Calculated properties

(101) surface of α-cristobalite SiO2 with a single-silanol density of 4.9 nm⁻², surface O atom (bonded to Si, and to Si of the adsorbate; 0.3 Å below the adsorbate-free surface's top heavy atom) beside the adsorbed product of the step O-Si(nPr)Cl2* + H → O-Si(nPr)Cl* + HCl (earlier: Si(nPr)Cl3 binds at O-H and loses Cl as HCl), coverage 0.61 × 10¹⁴ cm⁻² by r²SCAN+rVV10 (remark: the product may have lower forms) => d(O–Si) 1.62 angstrom, O–Si(ads) bond length 1.64 angstrom